Simulation summary

## 4H-silicon carbide, Zn_C, 4H polytype, hexagonal (h) C site, charge +1, 3 unpaired electrons, no free-carrier scattering, 1e20 defects/cm³, averaged over directions
HSE06 (partly with r2SCAN force constants) + T-matrix and Boltzmann transport results
remark: the same calculation in r2SCAN missed its lab check on dopants that give free carriers; leaves out scattering by the defect's spin or reorientation; from a small supercell, whose images affect the defect strongly
lattice thermal conductivity at 300 K with defect scattering from the mass difference only: 227 W/(m K)

## a 3-atom Ir cluster on Si(111), with one H on each top Si atom, lowest form found, including any reaction with the surface
r2SCAN+rVV10 results
remark: it reacts with the surface, and a lower structure may well be missing
minimum Ir-Ir interatomic distance in the cluster: 2.86 angstrom
distance to the nearest surface H atom: 1.60 angstrom
overall charge state of the cluster from Bader charge analysis: -4.11 e
net spin magnetization of the cluster by Hirshfeld partitioning: 0.0 μB
cluster–support adhesion energy, E_adh (gas-phase cluster fixed in the adsorbed geometry as reference, positive for binding): 14.57 eV